First-principles data

According to DFT (r2SCAN), the In–vacancy pair moving on the Au sublattice in fcc Au (Fm-3m) has a migration barrier (in all three dimensions) of 0.50 eV, a top of the highest hop in which the guest moves of 0.34 eV, an activation energy of diffusion of 0.80 eV, a vacancy formation energy of 0.46 eV and a solute-vacancy binding energy (positive if they attract) of 0.16 eV. As measured, Au (phase not stated) has an activation energy of diffusion of 36.7 kcal/mol (polycrystal, for In, 973 to 1273 K). According to hybrid DFT (HSE06), the (40-1) surface of Sn2TeSe6 (C2/m) (ending in Se over Te, from the bulk band edges) has an electron affinity of 5.07 eV. According to DFT (r2SCAN), a substitutionally disordered alloy of GdxY1−xNbO4 (x = 0.25) (C2/c) has a volume of 12.4 Å³/atom. At the DFT (r2SCAN) level, a (11-1) slab of ordered In0.25Ga0.75N (Cm) (Ga2N2 termination above InGaN2, from the bulk band edges) shows an ionization energy of 5.95 eV. At the r2SCAN+rVV10 level, P2Pd3S8 (P-3m1) shows a layer strain when freed of -0.6 %, a layer spacing in the crystal of 7.24 Å and a shortest contact between layers of 3.53 Å. According to DFT (r2SCAN), the (102) surface of NiSi3P2 (P1) (ending in 3 Si over Si) has a work function of 4.67 eV. At the hybrid DFT (HSE06) level, a (103) slab of H2O5Sr3V2 (Immm) (a half layer of O termination above Sr, from the bulk band edges) shows an ionization energy of 4.18 eV. According to DFT (r2SCAN), a (010) slab of double perovskite La2LiO6Os (O termination above O, from the bulk band edges) has an electron affinity of 3.80 eV. At the DFT (r2SCAN) level, Cl interstitial migration in tetragonal O2Zr (P4_2/nmc) (charge state +1) (remark: r2SCAN's barrier changed by -1.27 eV from the smaller supercell to the larger, so it may not be converged in the cell's size; With this defect the whole of the smaller supercell can distort from the tetragonal structure, and fall in r2SCAN by 1.2 eV) shows a migration barrier (within the (0 0 1) plane) of 0.95 eV and a upper bound on the migration barrier (in all three dimensions) of 1.79 eV. At the hybrid DFT (HSE06) level, Ag vacancy in Ag2GaAlSe4 (I-4) (site 2c at 0 0.5 0.25) shows a transition level above valence band (0/-1) of 0.08 eV and a transition level below conduction band (0/-1) of 1.80 eV. At the DFT (r2SCAN) level, a (110) slab of Ag2Yb (I4/mmm) (Ag2Yb termination above Ag2Yb) shows a work function of 3.24 eV. At the DFT (r2SCAN) level, the (010) surface of CsYP2O7 (P21/c) (ending in O over O, O and O) shows a filled surface states above valence top of 0.72 eV, an empty surface states below conduction bottom of 0.74 eV and a tensile surface stress averaged over directions of 0.2 N/m.